DFT results

RPBE//rev-vdW-DF2 run on bond cleavage in HCOOH* to yield COOH* and H* on Rh(111) with an acetylacetonate adlayer of 1.9 ligands nm⁻², 1.57 nm² cell, acac: acetylacetonate (remark: not checked against measurements) finished: reaction energy for separately adsorbed reactants and products = -0.62 eV
optB88-vdW//rev-vdW-DF2 run on the reaction Al(CH3)2Cl2* + RuCl(CO)3* → Ru(CH3)Cl(CO)3* + Al(CH3)Cl2* on Al/Ru-terminated RuAl(110) (remark: this method puts whole depositions too far uphill; a bond is so stretched that an adsorbate may be little more than its pieces) finished: reaction energy for separately adsorbed reactants and products = -0.49 eV